{"compound": "YSc2SnB", "space_group": "No. 123", "method": "DFT-r2SCAN", "interband part of Im ε(ω) at a photon energy of 3 eV": 20, "interband part of Im ε(ω) at a photon energy of 5 eV": 6.3}
{"compound": "Mg2Rh2Zn", "space_group": "No. 127", "method": "DFT-r2SCAN", "interband part of Im ε(ω) at a photon energy of 0.5 eV": 40, "interband part of Im ε(ω) at a photon energy of 0.75 eV": 16, "interband part of Im ε(ω) at a photon energy of 1 eV": 21, "interband part of Im ε(ω) at a photon energy of 1.25 eV": 27, "interband part of Im ε(ω) at a photon energy of 1.5 eV": 34, "interband part of Im ε(ω) at a photon energy of 2 eV": 16}
{"compound": "Y3PtIn3Si2", "space_group": "No. 189", "method": "DFT-r2SCAN", "interband part of Im ε(ω) at a photon energy of 3 eV": 19, "interband part of Im ε(ω) at a photon energy of 5 eV": 7.1}
{"compound": "ScAu4", "space_group": "No. 87", "method": "DFT-r2SCAN", "interband part of Im ε(ω) at a photon energy of 3 eV": 13, "interband part of Im ε(ω) at a photon energy of 5 eV": 7.3}